First-principles data

## short-circuited Ir(111)/wurtzite Zn₀.₆₇Mg₀.₃₃O(0001)/Ir(111) capacitor, 8 cation planes thick, ordered alloy with zigzag chains of the rarer cation, fcc Ir strained to fit the film, abrupt single-domain model, at the interface that the polarization points toward
r²SCAN+rVV10 results
remark: not checked against measurements
N_contacts/A for Mg(film)–Ir(electrode): 3.7 per nm²
d_min(Mg_film–Ir_electrode): 2.70 Å
mean interfacial bond length between film Mg and electrode Ir: 2.70 Å
N_contacts/A for Zn(film)–Ir(electrode): 22.0 per nm²
d_min(Zn_film–Ir_electrode): 2.79 Å
mean interfacial bond length between film Zn and electrode Ir: 2.82 Å